optB88-vdW predicts that AlCuMg in Cmcm has a calculated VBM–CBM gap of 0.0 eV.

DFT (PBEsol) gives tetragonal rutile O₂Sn (remark: without LO-TO splitting) a highest optical phonon frequency at Γ of 733 cm⁻¹. In experiments on O2Sn (P42/mnm), the highest zone-centre phonon is 782 cm⁻¹ (rutile, single crystal, B2g, Raman active).

r2SCAN meta-GGA predicts that AlRh in I4₁/amd (with the lattice vectors of AlCu) (remark: doubtful) has a (ρλ)_c of 7.113 10⁻¹⁶ Ω m².

DFT-LDA predicts that As₂Ba₄Bi₂InTl₃ in Cm (remark: doubtful: it includes the strain energy of another functional's geometry) has an energy relative to the composition-weighted average of Ba₄Tl₃InAs₄ and Ba₄Tl₃InBi₄ in their Cm forms of 14.88 meV per atom.